Crystal	Case	Method	Remark	Result
amorphous In2O3	In atom (neighbours O at 2.11, 2.13, 2.13, 2.20 and 2.27 Å; nearest metal In at 3.19 Å; 2.39 Å from the defect) at an O vacancy (charge +2; the missing O was bonded to 4 In; nearest metals In at 2.2 Å, In at 2.4 Å, In at 2.4 Å, In at 2.7 Å and In at 4.0 Å)	LAK on r²SCAN geometries	such values missed their lab check, which had only other elements; a learned potential made the glass	quadrupole coupling C_Q of ¹¹⁵In -214 MHz; field-gradient asymmetry η 0.47
amorphous SiO2 with 4.1 OH/nm²	inhibitor layer of p-toluidine (bound by toluidine + OH* → C7H8N* + H2O), cell footprint 1.45 nm²	r²SCAN+rVV10	this method missed its lab check on layers' densities and losses; one patch of a glass that a learned potential made; the full layer is unfavourable at 200 °C and 100 Pa; the slab has a lower form; this layer may not form	reaction energy per added molecule (from 2.8 to 3.4 per nm²) 0.14 eV; reaction energy per added molecule (from 3.4 to 4.1 per nm²) 1.07 eV